Calculated properties

| formula | space group | system | functional | remark | result |
|---|---|---|---|---|---|
| ScSe2 | - | (001) slab, t ≈ 10 Å, outermost Se atoms replaced with S | HSEsol | - | theoretical bandgap 1.87 eV |
| Ba2CuGa7 | P4mm | neutral Ba vacancy defect (v_Ba) (next to 4 Cu and 12 Ga), 30 atoms/cell | WC | - | density of states within about 0.4 eV of the Fermi energy 0.394 states/eV per atom |
| MnCo3Al2 | P4/mmm | Ge at the Al position (Ge_Al), 1 in every 8 substituted | r²SCAN | - | density of states within about 0.4 eV of the Fermi energy 0.497 states/eV per atom; spin polarization near the Fermi level 24.25 %; total magnetic moment per cell 19.29 Bohr magnetons; max. atomic spin moment m_s 3.289 Bohr magnetons |
| Co10NiPtAl4 | Imm2 | - | r²SCAN | - | theoretical bandgap 0.00 eV |
| LiSbF6(10-10) surface | R-3 | film thickness 4.5 Å | HSE | doubtful: it includes the strain energy of another functional's geometry | specific surface energy 1.46 J m-2 |
| Ca4Sn8Bi5Sb3 | Cm | - | GGA-PBEsol | doubtful: the k-mesh, or the interpolation on it, may be too coarse | lattice parameter along the a axis 9.513 Å; unit-cell parameter b 9.092 Å; lattice parameter c 13.13 Å |
| CaCoSi(100) surface | P4/nmm | film thickness 13.5 Å | GGA-PBEsol | - | specific surface energy 1.41 J m-2 |
| Lu3Sc3In2O | Fmm2 | - | MACE-MPA-0 (machine-learned potential) | - | S-wave velocity of the polycrystalline material 2.356 km/s; elastic-constant Debye temperature T_D 277.3 K |